First-principles data

Compound, Space group, Functional, K0 [GPa], experiment
Pd5Pb, P-3m1, r2SCAN meta-GGA, 157, -
Ce₄CuO₉, No. 69, r2SCAN meta-GGA, 182, -
Ca₁₂HgO₁₃, No. 87, r2SCAN meta-GGA, 117, -
CsNaIn₂F₆, No. 7, r2SCAN meta-GGA, 37, -
Rb₂BaO₂, No. 164, r2SCAN meta-GGA, 12, -
TaNbSb, No. 129, r2SCAN meta-GGA, 80, -
NbVO₅, No. 31, r²SCAN+rVV10, 135, -
LiMg₂Al₂PTe₄, No. 5, r2SCAN meta-GGA, 42, -
chalcopyrite AgGaTe₂, -, r²SCAN+rVV10, 49, bulk modulus 35.7 GPa (chalcopyrite)
LiRh₄In₅, No. 83, r²SCAN+rVV10, 128, -
Ni₂Pd₄Pt₃, No. 65, r2SCAN meta-GGA, 213, -
Hf₂Bi₂N, No. 164, r2SCAN meta-GGA, 45, -
Ga2AlF7, Cmcm, r²SCAN+rVV10, 67, -
Ca4BiI5, C2/m, r²SCAN+rVV10, 20, -
hexagonal Y₂Ni₁₇, -, r2SCAN meta-GGA, 173, -
Mg₄Ti₁₅ReN₂₀, No. 83, r2SCAN meta-GGA, 278, -
Ba3Be2ZnSi3, P-62m, r2SCAN meta-GGA, 50, -
Ag7MgAl7RuF32, P1, r2SCAN meta-GGA, 68, -
KBaScMoO₆, No. 216, r2SCAN meta-GGA, 157, -
TiAl₂Ge, No. 139, r2SCAN meta-GGA, 115, -
YBiThTe₂, No. 160, r²SCAN+D4, 25, -
Ba₂PbTiO₆, No. 225, r²SCAN+rVV10, 156, -
Hf7SnO16, P1, r2SCAN meta-GGA, 215, -
Zr₄C₂O, No. 12, r2SCAN meta-GGA, 175, -